bare Ru(0001), TiBr4 adsorbed on a full inhibitor layer of aniline (bound by aniline → C6H6N* + ½ H2; 1.9 per nm²), less one molecule per cell,, 1.57 nm² cell
functional: r2SCAN+rVV10
remark: a better pose may have been missed
shortest distance from the molecule's Br to the surface's Ru: 2.57 Å
shortest distance from the molecule's Ti to an inhibitor's N: 2.17 Å
height of the precursor's Ti above the undisturbed layer's top heavy atom: 1.9 Å
net Bader charge of the adsorbed molecule: -0.14 e